Calculated properties

DFT (PBEsol) run on hydroxylated α-cristobalite SiO₂(101) (single silanols, 4.9 OH/nm²), band of the torsion of OH bonded to Hf (one mode per cell) at the reacting site after the step O-Hf(NEtMe)(OH)2* + H2O → O-Hf(OH)3* + HNEtMe (earlier: Hf(NEtMe)4 binds at O-H and loses NEtMe as HNEtMe, then H2O replaces the grafted group's NEtMe with OH, releasing HNEtMe (twice)), slab model with a cell area of 1.6 nm² (remark: not checked against measurements; the product may have lower forms; less sure, as it couples to atoms that were held) finished: integrated IR absorption intensity per cell, polarised along the surface normal = 15 km/mol
rev-vdW-DF2 run on amorphous InGaZnO4 with 6.9 OH per nm², band of the O-H stretch of hydrogen-bonded OH bonded to two Zn (one mode per cell) at the reacting site before the step O-H* + O-AlCl2* → (O)2AlCl* + HCl (earlier: AlCl3 monomer binds at O-H and loses Cl as HCl), 1.2 nm² cell (remark: not checked against measurements; one small patch, and a learned potential made the glass; other bonds also changed, which the equation doesn't show) finished: integrated IR absorption intensity per cell, polarised along the surface normal = 21 km/mol
DFT (PBEsol) run on hydroxylated α-Al2O3(0001), with 15.3 bridging OH per nm², band of the C-H stretch of CH bonded to two C and Ru (4 modes per cell) at the reacting site after the step O-H* + Ru(EtCp)2 → O-Ru(EtCp)* + EtCpH, 1.4 nm² cell (remark: not checked against measurements; the product may have lower forms; rough, from few k-points) finished: infrared band strength per cell, summed over the two in-plane axes = 61 km/mol
DFT (PBEsol) run on β-Si₃N₄(0001) with 6.0 NH₂/nm² and 6.0 NH/nm², band of the symmetric C-H stretch of CH2 bonded to C and N (mixed with the symmetric C-H stretch of CH3 bonded to N; one mode per cell) at the reacting site before the step N-Hf(NH2)(NEtMe)2* + NH3 → N-Hf(NH2)2(NEtMe)* + HNEtMe (earlier: Hf(NEtMe)4 binds at N-H and loses NEtMe as HNEtMe, then NH3 replaces the grafted group's NEtMe with NH2, releasing HNEtMe), slab model with a cell area of 1.5 nm² (remark: not checked against measurements) finished: integrated IR absorption intensity per cell, polarised along the surface normal = 0.2 km/mol